| Crystal | Symmetry | Functional | Magnetic moment per atom [μB/atom] |
|---|---|---|---|
| As2Cu11O16 | P-1, no. 2 | r2SCAN meta-GGA | 0.0 |
| La2Si2O7 | C2/m | r2SCAN meta-GGA | 0.0 |
| double perovskite Ba2O6UZn | - | r2SCAN meta-GGA | 0.0 |
| HfP2Se7 | P1, no. 1 | r2SCAN+rVV10 | 0.0 |
| cubic AlLaO3 | - | r2SCAN meta-GGA | 0.0 |
| F6MnRe | R-3, no. 148 | r2SCAN+U | 0.2 |
| AuF4 | Fdd2, no. 43 | HSE06+D3 | 0.0 |
| RhS4V | P21/c, no. 14 | r2SCAN+rVV10 | 0.0 |